Q: What does ωB97X-D3(BJ) give for the reactant complex of the gas-phase silylation TaF5 + SiH2Cl2 → Ta(SiHCl2)F4 + HF (singlet)?
A: The H-F bond distance (bond that forms during the reaction) is 2.68 Å and the bond order (Mayer) of the H–F bond formed on going from reactants to products is 0.00.

Task: estimate the ωB97X-D3(BJ) result for the transition state of the gas-phase reaction WF6 + cyclo[NHSiH2NHSiH2] → W(cyclo[NSiH2NHSiH2])F5 + HF (singlet path; second reactant: a molecular model of a silazane ring of two Si; surface modeled: silicon nitride).
Answer: forming H–F bond length 1.03 Å and Mayer bond index for the forming H-F bond 0.70

Q: What does ωB97X-D3(BJ) give for the transition state for the gas-phase reaction of WF6 with Si(NH2)(OSiH3)3 to give W(NHSi(OSiH3)3)F5 and HF (singlet path; second reactant: a molecular model of an amino group on oxide; surface modeled: silicon oxynitride)?
A: The forming H–F bond length is 1.01 Å and the Mayer bond index for the forming H-F bond is 0.73.

Task: estimate the ωB97X-D3(BJ) result for the activated complex in the gas-phase protolytic reaction between WOF4 and HI that yields WOF3I and HF (singlet path).
Answer: forming H–F bond length 1.17 Å and Mayer bond index for the forming H-F bond 0.43